First-principles data

Formula; Space group; System; Functional; Result
Ag8In2Sn; C2/m; -; DFT-PBEsol; average volume per atom 18.1 Å^3/atom
NiCu4Al2; Cm; (010) surface, 3.6 Å film; EAM (force field); surface energy per unit area 1.52 J/m²